Computed values

compound; space group; theory; remark; result
LaNiCuGaSn; P4/nmm; r2SCAN; -; "average net Bader charge per La atom 1.52 e; average net Bader charge per Ni atom -0.67 e; average net Bader charge per Cu atom -0.34 e; average net Bader charge per Ga atom -0.09 e; average net Bader charge per Sn atom -0.42 e"
In6SnSr2; P-3m1, no. 164; r2SCAN; -; "shear modulus 15.0 GPa; E 40.2 GPa; lateral contraction ratio ν 0.34; density 6.31 g/cc; bulk modulus 41.1 GPa; universal anisotropic index 0.42"
FeMgMnO4; P4122, no. 91; HSE06; -; "largest unsigned sphere-projected magnetic moment among iron sites 4.01 μ_B; largest unsigned sphere-projected magnetic moment among manganese sites 3.36 μ_B; largest unsigned sphere-projected magnetic moment among oxygen sites 0.18 μ_B"
DyNa3S6Tm2; C2/m, no. 12; r2SCAN; 4f levels left out; "ΔE_hull 0.0 meV per atom; density 4.76 g/cc"
CoLaZn2; Cmcm, no. 63; r2SCAN; -; "La 5d PDOS per atom integrated over occupied states 2.8; barycentre of the filled part of the La 5d band referenced to the Fermi energy -2.30 eV; La 4f PDOS per atom integrated over occupied states 0.3; barycentre of the filled part of the La 4f band referenced to the Fermi energy -1.31 eV; Co 3d PDOS per atom integrated over occupied states 8.0; barycentre of the filled part of the Co 3d band referenced to the Fermi energy -1.78 eV"
K3H2Cl; P-3m1; r2SCAN+rVV10; -; "average net Bader charge per K atom 0.80 e; average net Bader charge per H atom -0.78 e; average net Bader charge per Cl atom -0.85 e"
CsRb3Se2; Pmc21, no. 26; r2SCAN+rVV10 shifted to the HSE06 gap; -; "photon energy at which the direct absorption coefficient reaches 1 μm⁻¹ 3.05 eV; theoretical absorption onset relative to the band gap 0.23 eV; photon energy at which the direct absorption coefficient reaches 10 μm⁻¹ 3.87 eV; α_direct at λ = 589 nm 0.00 per μm; maximum theoretical PV efficiency for a 0.5-micrometer-thick absorber (direct absorption only) 4.0 %"
CaGa2Mg2N4; Cm, no. 8; r2SCAN shifted to the HSE06 gap; -; "static index of refraction (electronic only) 2.24; electronic contribution to the dielectric constant 5.04; refractive index n (λ = 589 nm) 2.35; long-wavelength birefringence 0.057; birefringence at a wavelength of 589 nm 0.076; V-number 14"
AgCsS; Cmcm, no. 63; r2SCAN+rVV10; -; electron effective mass 0.41 m_e
C5H11CoNO7S; P21, no. 4; r2SCAN+rVV10; -; "unsigned quadrupole coupling constant (QCC) of Co 119 MHz; highest zero-field quadrupole resonance frequency of the Co nuclei 24.8 MHz; sulfur electric field gradient (Vzz) -25.4 ×10²¹ V/m²; η of the EFG at S 0.66; unsigned quadrupole coupling constant (QCC) of S 42.6 MHz; highest zero-field quadrupole resonance frequency of the S nuclei 22.8 MHz"
Ni2Pt3Ru4; C2/m, no. 12; r2SCAN; -; ΔEf 0.03 eV per atom
LiAg2IBr2; Cmc21; r2SCAN+rVV10; -; "Ag 4d PDOS per atom integrated over occupied states 9.9; silver 4d band centre (filled states only, valence band top at zero) -2.27 eV; I 5p PDOS per atom integrated over occupied states 5.6; iodine 5p band centre (filled states only, valence band top at zero) -1.91 eV; Br 4p PDOS per atom integrated over occupied states 5.6; bromine 4p band centre (filled states only, valence band top at zero) -2.63 eV"
Mg3IrGa3Ge2; P-62m; r2SCAN; -; "shortest Ir–Ga bond length 2.58 Å; shortest Ga–Ge bond length 2.62 Å; shortest Mg–Ir bond length 2.70 Å"
Al2Ba3HfO8; P-3m1, no. 164; r2SCAN; -; "average Bader volume of Ba 23.4 Å3; average Bader volume of Al 3.5 Å3; average Bader volume of Hf 9.8 Å3; average Bader volume of O 15.6 Å3"
B4BaF2O6; P21/c, no. 14; r2SCAN; -; "pressure coefficient of the band gap dE_g/dP 139 meV/GPa; theoretical band gap volume deformation potential -5.34 eV; theoretical direct-gap volume deformation potential aV -5.93 eV; bulk modulus 38.5 GPa"
Ni2Pr7Si5; Pnma, no. 62; r2SCAN; -; Fermi-level density of states 0.65 per eV per atom
C15H11N3O4S; P21, no. 4; HSE06; -; theoretical band gap 2.31 eV
CsI8PaTl2; P2/m, no. 10; r2SCAN+rVV10; -; "Cs 5p PDOS per atom integrated over occupied states 6.0; cesium 5p band centre (filled states only, valence band top at zero) -7.88 eV; Tl 6s PDOS per atom integrated over occupied states 2.0; thallium 6s band centre (filled states only, valence band top at zero) -4.14 eV; Tl 6p PDOS per atom integrated over occupied states 1.0; Pa 6d PDOS per atom integrated over occupied states 2.8"
Si2V2W; P4/mbm, no. 127; r2SCAN; -; mean ε2 over 800–2500 nm (interband only, no Drude term) 39
Pt2S6Te; P-31m, no. 162; r2SCAN+rVV10; -; "optical reflectivity R at 450 nm 48 %; optical reflectivity R at 550 nm 45 %; optical reflectivity R at 633 nm 44 %; optical reflectivity R at 650 nm 43 %"
H2I5Mn; P1, no. 1; r2SCAN+U+rVV10; -; theoretical band gap 0.28 eV
CaLiNp2O8; Cm, no. 8; r2SCAN+U; -; ΔEf -2.80 eV per atom
C20H30N2O6P2; P-1, no. 2; r2SCAN+rVV10; -; "elastic constant C24 7.6 GPa; elastic constant C25 0.9 GPa; elastic constant C26 0.0 GPa; elastic constant C34 6.1 GPa; elastic constant C35 0.5 GPa; elastic constant C36 2.2 GPa"
NaAg2AsS4; I-42m; r2SCAN shifted to the HSE06 gap; -; "n⊥c (λ = 589 nm) 2.64; nc(589 nm) 2.69"